Computed values

According to r²SCAN+rVV10, the Pd_Pt defect in tetragonal FeCo2PtNi4 (#123) (1 in 4) has a density of states within about 0.4 eV of the Fermi level of 0.740 states/eV per atom, a spin polarisation near the Fermi level of -63.95 %, a net spin moment of the cell of 41.28 μB and a largest spin moment on one atom of 3.144 μB.

At the WC level, Ag substituting for Ti in B2 TiCo (Pm-3m) (25% Ag) shows a density of states within about 0.4 eV of the Fermi level of 0.789 states/eV per atom, a net spin moment of the cell of 0.000 μB and a largest spin moment on one atom of 0.000 μB.

At the SCAN level, ZrTaNb9 (Cm) shows a density of states within about 0.4 eV of the Fermi level of 1.392 states/eV per atom.

According to r²SCAN, the Ga_Ge defect (next to 6 Pd and 3 Pt) in trigonal PdPtGe (#157) (1 in 9) has a density of states within about 0.4 eV of the Fermi level of 0.259 states/eV per atom.